Simulation summary

With DFT (r2SCAN), we obtain for a neutral O monovacancy in monoclinic Pb3GeO5 in P2_1 (under oxygen-rich conditions) a formation energy of 3.31 eV.

With r²SCAN+U, we obtain for a neutral Fe vacancy in MnFe7(PO4)8 in Pm (Fe-rich) a formation energy of 8.73 eV.

Calculations on a neutral Hg monovacancy in orthorhombic MgHgSe2 in Pmn2_1 (under mercury-rich conditions) with DFT (r2SCAN) yield a formation energy of 2.21 eV.

With DFT (r2SCAN), we obtain for a neutral Cu monovacancy in orthorhombic CuPtS2 in Pmna (under copper-rich conditions) a formation energy of 1.26 eV.

With DFT (r2SCAN), we obtain for a neutral O vacancy in Y2Ru2O7 in Fd-3m (O-rich) a formation energy of 4.10 eV.

Calculations on a neutral Cd monovacancy in orthorhombic Cd3TeS2 in Fdd2 (under cadmium-rich conditions) with r²SCAN+rVV10 yield a formation energy of 2.98 eV.

With DFT (r2SCAN), we obtain for a neutral N monovacancy in orthorhombic YTaN2 in Pnma (under nitrogen-rich conditions) a formation energy of 3.45 eV.

Calculations on a neutral O vacancy in Ni5GeO4(BO3)2 in Pmc21 (O-rich) with r²SCAN+U yield a formation energy of 4.35 eV.

With DFT (r2SCAN), we obtain for a neutral Sb monovacancy in tetragonal LaRh2Sb2 in P4/nmm (under antimony-rich conditions) a formation energy of 1.83 eV.

Calculations on a neutral Pt monovacancy in cubic RuPt7 in Fm-3m (under platinum-rich conditions) with DFT (LDA) yield a formation energy of 0.53 eV.

Calculations on a neutral Co vacancy in La3Co2Al3 in C2/m (Co-rich) with DFT (r2SCAN) yield a formation energy of 0.65 eV.

With DFT (r2SCAN), we obtain for a neutral S monovacancy in monoclinic Bi3AsS3 in P2_1/m (under sulfur-rich conditions) a formation energy of 1.48 eV.

With DFT (r2SCAN), we obtain for a neutral Ga vacancy in Sr3Ga2P4 in C2/c (Ga-rich) a formation energy of 3.20 eV.

Calculations on a neutral Pd monovacancy in hexagonal Gd3Pd2In3 in P-62m (under palladium-rich conditions) with DFT (r2SCAN) yield a formation energy of 1.85 eV.

With r²SCAN+rVV10, we obtain for a neutral O monovacancy in monoclinic Li2CoAlO4 in C2/m (under oxygen-rich conditions) a formation energy of 4.86 eV.

Calculations on a neutral N monovacancy in orthorhombic ThTaN3 in Pnma (under nitrogen-rich conditions) with DFT (r2SCAN) yield a formation energy of 2.85 eV.

Calculations on a neutral Se monovacancy in tetragonal LaBiSe in P4/nmm (under selenium-rich conditions) with r²SCAN+rVV10 yield a formation energy of 4.10 eV.

Calculations on a neutral O monovacancy in orthorhombic CaAgAsO4 in Cmcm (under oxygen-rich conditions) with DFT (r2SCAN) yield a formation energy of 2.43 eV.

Calculations on a neutral Ag vacancy in Ag2InGaSe4 in I-4 (Ag-rich) with DFT (r2SCAN) yield a formation energy of 0.70 eV.

With r²SCAN+rVV10, we obtain for a neutral Te monovacancy in alpha-GeTe (under tellurium-rich conditions) a formation energy of 2.15 eV.

Calculations on a neutral O monovacancy in orthorhombic YAlO3 in Pnma (under oxygen-rich conditions) with hybrid DFT (HSE06) yield a formation energy of 6.77 eV.

Calculations on a neutral O monovacancy in rhombohedral Mg3TeO6 in R-3 (under oxygen-rich conditions) with r²SCAN+rVV10 yield a formation energy of 3.95 eV.

With r²SCAN+rVV10, we obtain for a neutral S monovacancy in orthorhombic Cu2GeTe2S in Imm2 (under sulfur-rich conditions) a formation energy of 1.96 eV.

With r²SCAN+rVV10, we obtain for a neutral Te monovacancy in tetragonal Rb2HgSnTe4 in I-42m (under tellurium-rich conditions) a formation energy of 1.19 eV.